RhNiAs (Pnma, #62) was studied in r²SCAN, where its shear modulus equals 53 GPa and its modulus of elasticity in tension equals 146 GPa.